Calculations on Th3SiBi2 in P-3m1 with r2SCAN yield a ρ of 9.89 g/cm3, an energy above the lowest-energy combination of other phases of 12 meV atom⁻¹, a cohesive energy Ec of 5.30 eV atom⁻¹ and a D(EF) of 0.44 per eV per atom.
Calculations on ordered Hf2.5Zr0.5C2 in C2/m with r2SCAN yield a ρ of 11.41 g/cm3, an energy above the lowest-energy combination of other phases of 78 meV atom⁻¹, a cohesive energy Ec of 7.68 eV atom⁻¹ and a D(EF) of 0.59 per eV per atom.
With r2SCAN, we obtain for ullmannite-type IrSbSe in P213 a ρ of 10.80 g/cm3, an energy above the lowest-energy combination of other phases of -120 meV atom⁻¹ and a cohesive energy Ec of 4.61 eV atom⁻¹. In experiments on it, the density is 11.04 g/cm³ (pyrite type, 298 K, ordered, X-ray density).
Calculations on B1 HoAs with r2SCAN yield a ρ of 8.28 g/cm3, an energy above the lowest-energy combination of other phases of -299 meV atom⁻¹ and a D(EF) of 0.08 per eV per atom.